Calculated properties

We ran DFT (r2SCAN) on tetragonal Ga₂MgN₄Si (I-42m) and found that its volume per atom is 11 Å³ per atom.

When hexagonal CoTc₃ (P6₃/mmc) is calculated with DFT (r2SCAN), the G is 158 GPa and the E is 403 GPa.

When interstitial F in Zr3Al3C5 (P63/mmc) is calculated with DFT (r2SCAN) (remark: sensitive to the k-mesh), the binding energy E_b of one inserted F atom is 1.28 eV.

When a (001)-oriented surface of orthorhombic NbSbZr (Pnma) is calculated with DFT (r2SCAN), the surface formation energy is 1.7 J/m².

When tetragonal AgCuMg₂ (P4/mmm) is calculated with DFT (r2SCAN), the density is 5.50 g/cm³, the energy above the lowest-energy combination of other phases is 30 meV per atom, the energy of cohesion is 2.68 eV/atom and the total density of states (TDOS) at E_F is 0.27 per eV per atom.

We ran r2SCAN+rVV10 on cubic hafnium tungstate and found that its G is 33 GPa and its E is 90 GPa.

When a (11-20)-oriented surface of hexagonal FeGdNi₄ (P-6m2) is calculated with DFT (r2SCAN), the vacuum work function is 4.1 eV.

We ran DFT (r2SCAN) on the (310) surface of Bi2GeO5 (Cmc21) and found that its non-dissociative H₂ adsorption energy with the r2SCAN functional is -0.08 eV.